First-principles data

formula, symmetry, system, method, result
InAsO4, #13, -, r2SCAN+rVV10, shear modulus of elasticity 87 GPa; E-modulus 227 GPa
Y2TeSe, R-3m, compare: structure, BEEF-vdW against the same structure relaxed again, "BEEF-vdW energy difference, this structure minus the lower one in its trial report 40 meV per atom"